Compound & Symmetry & Case & Functional & Remark & Result & experiment \\
\hline
CaO & P63/mmc & - & r2SCAN & - & maximum phonon frequency 571 cm⁻¹; average phonon frequency 295 cm⁻¹; Debye temperature from the mean phonon frequency 565 K; largest phonon band gap 0 cm⁻¹; zero-point vibrational energy 54.8 meV per atom; specific heat capacity at constant volume cV (T = 298 K) 0.746 J/g·K & CaO (rock salt, Fm-3m): Debye temperature = 673 K (single crystal, 298 K, from elastic constants, Hill average from single-crystal constants) \\
murdochite-type Ni6MnO8 & Fm-3m & - & r2SCAN+U & - & one-dimensional r.m.s. amplitude of vibration of nickel atoms at 0 K 0.038 Å; one-dimensional r.m.s. amplitude of vibration of manganese atoms at 0 K 0.034 Å; one-dimensional r.m.s. amplitude of vibration of oxygen atoms at 0 K 0.051 Å & - \\
Ba(ClO4)2·3H2O & P63/m & holes & r2SCAN + spin-orbit coupling & The holes are so heavy that they may hop rather than move in bands, which the calculation assumes & thermoelectric power at 300 K and a carrier density of 1e+18 cm⁻³ 781 μV K⁻¹; thermoelectric power at 300 K and a carrier density of 1e+19 cm⁻³ 583 μV K⁻¹; thermoelectric power at 300 K and a carrier density of 1e+20 cm⁻³ 384 μV K⁻¹; thermoelectric power at 300 K and a carrier density of 1e+21 cm⁻³ 187 μV K⁻¹ & - \\
AgAlGeSe4 & I-4, #82 & holes & r2SCAN + spin-orbit coupling & - & peak τ-scaled power factor σS²/τ at 300 K 30 ×10¹⁰ W/(m K² s); peak τ-scaled power factor σS²/τ at 600 K 43 ×10¹⁰ W/(m K² s); peak τ-scaled power factor σS²/τ at 900 K 45 ×10¹⁰ W/(m K² s) & - \\
MnCr(PO4)2 & P21/m, #11 & temperature: 600 K & r2SCAN+U & - & single-grain lattice thermal conductivity κl (a axis, 100 nm grain) 3.6 W/mK; b-axis lattice thermal conductivity of a single 100 nm grain 3.9 W/mK; grain-interior phonon thermal conductivity parallel to c at 100 nm grain size 3.5 W/mK & - \\
MgP2 & P43212, #96 & - & r2SCAN & signs depend on the cell's orientation & EO coefficient r41 0.06 pm/V & - \\
EuAl2Se4 & Cccm, #66 & - & r2SCAN+rVV10 & - & heat of formation -1.43 eV/atom & - \\
ScVO4 & P2/c, #13 & electrons & HSE06 + spin-orbit coupling & - & thermoelectric power at 300 K and a carrier density of 1e+18 cm⁻³ -702 μV K⁻¹; thermoelectric power at 300 K and a carrier density of 1e+19 cm⁻³ -504 μV K⁻¹; thermoelectric power at 300 K and a carrier density of 1e+20 cm⁻³ -309 μV K⁻¹; thermoelectric power at 300 K and a carrier density of 1e+21 cm⁻³ -137 μV K⁻¹ & - \\
Cs3VO(CO3)(O2)2 & Cm, #8 & holes & r2SCAN + spin-orbit coupling & The holes are so heavy that they may hop rather than move in bands, which the calculation assumes & peak τ-scaled power factor σS²/τ at 300 K 3.0 ×10¹⁰ W/(m K² s); peak τ-scaled power factor σS²/τ at 600 K 1.8 ×10¹⁰ W/(m K² s); peak τ-scaled power factor σS²/τ at 900 K 1.4 ×10¹⁰ W/(m K² s) & - \\
Ba2SrO3 & P-3m1, #164 & - & r2SCAN & without LO-TO splitting & top zone-centre optical mode 414 cm⁻¹ & - \\
ErCl3 & C2/m, #12 & electrons & r2SCAN + spin-orbit coupling & - & thermoelectric power at 600 K and a carrier density of 1e+18 cm⁻³ -720 μV K⁻¹; thermoelectric power at 600 K and a carrier density of 1e+19 cm⁻³ -522 μV K⁻¹; thermoelectric power at 600 K and a carrier density of 1e+20 cm⁻³ -327 μV K⁻¹; thermoelectric power at 600 K and a carrier density of 1e+21 cm⁻³ -145 μV K⁻¹ & - \\
scheelite-type SmAsO4 & - & electrons & HSE06 & - & thermoelectric power at 300 K and a carrier density of 1e+18 cm⁻³ -404 μV K⁻¹; thermoelectric power at 300 K and a carrier density of 1e+19 cm⁻³ -219 μV K⁻¹; thermoelectric power at 300 K and a carrier density of 1e+20 cm⁻³ -130 μV K⁻¹; thermoelectric power at 300 K and a carrier density of 1e+21 cm⁻³ -80 μV K⁻¹ & - \\